Calculated properties

When an isolated pair of neutral Na and Mg atoms (lowest electronic state found, relative to the separate atoms) is calculated with scalar-relativistic Hartree-Fock (remark: not checked against measurements), the interaction energy (0.1 Å apart) is 9939.4 eV, the interaction energy (0.125 Å apart) is 6985.6 eV, the interaction energy (0.15 Å apart) is 5172.7 eV, the interaction energy (0.2 Å apart) is 3115.0 eV, the interaction energy (0.25 Å apart) is 1994.1 eV and the interaction energy (0.3 Å apart) is 1323.4 eV.
When the initial uptake of trimethylaluminium after the inhibitor acetic acid (100 Pa; a full layer wherever it stays) on bare Cu(111) vs. a-Al2O3 (7.2 OH/nm²) (p_precursor = 10 Pa) is calculated with transition-state theory on optB88-vdW//r²SCAN+rVV10 (no better than guessing on published processes) (remark: r2SCAN+rVV10 missed its lab check on sticking probabilities; first steps on ideal surfaces, not a film's selectivity; one patch of a glass that a learned potential made; the limits are for a further step that takes 1 s or no time; the slab has a lower form; this approach missed its lab check on selectivity; uptake on Al2O3 is rough; uptake on Cu(111) is rough), the lower limit of log10 of the uptake rate on Cu(111) over that on Al2O3 (150 °C) is -4.7 and the upper limit of log10 of the uptake rate on Cu(111) over that on Al2O3 (150 °C) is 1.2.
We ran DFT (LDA) on a 5-layer stack of WSe2 in AbA BcB CaC AcA CbC stacking (site letters run upward through the stack, cations lowercase and anions uppercase) (remark: not checked against measurements) and found that its lattice constant (fixed at the lone layer's) is 3.252 Å, its electrostatic potential step (vacuum above minus below) is -198.4 mV and its out-of-plane 2D polarization (positive upward) is -1.757 pC/m.
When the gas-phase reaction B(SiMe3)3 → B(SiMe3)2 + SiMe3 is calculated with ωB97M(2)//PBE0-D3(BJ) (remark: not checked against measurements), the bond dissociation enthalpy at 298 K is 351.1 kJ/mol.
When cubic Au2TiAl intermetallic (space group No. 225) (r2SCAN-optimized geometry) is calculated with r²SCAN+SOC + Boltzmann transport with a constant mean free path (remark: the same calculation in r2SCAN missed its lab check; the lattice has imaginary phonons at 295 K in one or more functionals), the apparent carrier density from the size of the mean Hall coefficient at 295 K is 1.61 ×10²² cm⁻³ and the Hall mobility at 295 K per nm of mean free path is 2.86 cm²/(V s).
When a C atom (in C2H5; bonded to 2 H and C, and to O of the surface) of reacted AlEt3 (split into C4H10Al (on Ir and O) and C2H5 (on O)) on p(2×2)-O/Ir(111) (0.25 ML, fcc hollow) (adsorption density 0.98 nm⁻²) is calculated with RPBE ΔSCF on r²SCAN+rVV10 geometries (remark: its lab check passed, but had no case like this; other products may be lower), the core-level C 1s binding energy (from the Fermi level, calibrated to one measured line) is 285.84 eV.
We ran ωB97X-D3(BJ) on the protonolysis reaction Al(CH3)3(g) + H2O2(g) → Al(CH3)2(OOH)(g) + CH4(g) and found that its Al-O distance (new bond in the first product) is 1.80 Å, its Al-O Mayer bond order (new bond in the first product) is 1.28, its Hirshfeld charge on the Al in the first product is 0.55 e, its H-C distance (new bond in the second product) is 1.10 Å and its H-C Mayer bond order (new bond in the second product) is 1.00.
When a gain peak (mostly the antisymmetric stretch of H bonded to Ge and Si) in the infrared difference spectrum (after less before, reacting groups only, field normal to the surface, 20 cm-1 line width) of the step SiH3* → SiH* + H2(g) (at two bonded surface atoms (Ge-SiH3 and Ge-H)) on otherwise hydrogen-terminated Ge(110) surface (cell covering 1.4 square nanometres) is calculated with r²SCAN+rVV10 (remark: the product may have lower forms), the harmonic wavenumber is 1266 cm-1.
When an MFM capacitor of tetragonal (P4mm) PbTiO3 (001) with its Ir-terminated IrAl(001) top and bottom electrodes shorted (16 cation planes thick, ending in TiO2 below and PbO above, CsCl-type IrAl strained to fit the film, abrupt single-domain model, at the bottom electrode) is calculated with PBEsol on r²SCAN+rVV10 geometries (remark: the same calculation in r2SCAN+rVV10 missed its lab check; the electrode is strained by up to 8.3%; carriers spilled into the film in r2SCAN+rVV10, so barriers and fields reflect a pinned band edge, not the interface; includes any change in the interface's bonding), the change in the electron barrier on polarization switching (pointing away from the electrode minus toward it) is 0.86 eV.
We ran DFT (r2SCAN) on an O atom (bonded to 1 In, 1 Ga and 1 Zn at 1.84 to 2.20 Å) in amorphous In-Ga-Zn-O (In:Ga:Zn = 3:1:1) (non-defective cell, melt-quench realization 3) (remark: such values missed their lab check; a learned potential made the glass) and found that its quadrupole coupling C_Q of ¹⁷O is -3.14 MHz and its field-gradient asymmetry η is 0.39.
We ran LAK on r²SCAN geometries on a Zn atom (bonded to 4 O at 1.91 to 2.07 Å) in amorphous In-Ga-Zn-O (In:Ga:Zn = 5:1:6) (non-defective cell, melt-quench realization 2) (remark: such values missed their lab check; a learned potential made the glass) and found that its quadrupole coupling C_Q of ⁶⁷Zn is 31.4 MHz.
When AlMe3 adsorbed on bare monoclinic HfO2(001) (undissociated, 0.95 molecules/nm²) is calculated with r²SCAN+rVV10 (remark: not checked against measurements; the surface is metastable, as it has a lower form; at best metastable, as a reacted form is lower in r2SCAN+rVV10), the adsorption energy (against half a free Al2Me6 molecule) is -1.86 eV.
We ran r²SCAN molecular dynamics on one impact of a neutral 15 eV He atom on bare W(100) (incident along the normal, on a line that passes 1.65 Å from W at the top and 1.80 Å from W at the top, slab at 0 K, depths below the host's highest atom, negative above it) (remark: one trajectory, not a mean) and found that its gain in potential energy (at 16.2 fs) is 14.11 eV, its gain in potential energy (at 18.8 fs) is 7.77 eV, its gain in potential energy (at 25.7 fs) is 2.35 eV, its gain in potential energy (at 28.4 fs) is 1.06 eV, its gain in potential energy (at 31.1 fs) is 0.62 eV and its gain in potential energy (at 36.2 fs) is 0.53 eV.
When an isolated pair of neutral Ru and Sb atoms (lowest electronic state found, spin-unrestricted) is calculated with scalar-relativistic r²SCAN, the net number of unpaired spins (0.8 Å apart) is 1, the net number of unpaired spins (0.9 Å apart) is 3, the net number of unpaired spins (1 Å apart) is 3, the net number of unpaired spins (1.1 Å apart) is 3, the net number of unpaired spins (1.2 Å apart) is 3 and the net number of unpaired spins (1.3 Å apart) is 1.
When the gas-phase reaction Ir(thd)(C2H4)2 → Ir(thd)(C2H4) + C2H4 (thd: 2,2,6,6-tetramethyl-3,5-heptanedionato) is calculated with PBE0-D3(BJ), the Ir-C distance to the leaving ligand in the reactant is 2.089 Å, the total Wiberg-Mayer bond order to the leaving ligand is 1.25, the Bader charge on the leaving ligand in the reactant is -0.12 e and the electronic dissociation energy to unrelaxed fragments is 321 kJ/mol.
When InGaZnO4:Nb (R3m, 11.1% substitution on the Ga site, [Nb] = 1.4×10²¹ cm⁻³) (Ga and Zn on separate crystal planes, periodically arranged neutral dopants, cell fixed to the undoped r2SCAN one, site point group m, spin-orbit interaction omitted) is calculated with DFT (r2SCAN) (remark: not checked against measurements; another form is close in energy, and other methods may prefer it; one dopant per cell can't show mixed charge states), the number of free electrons per dopant is 1.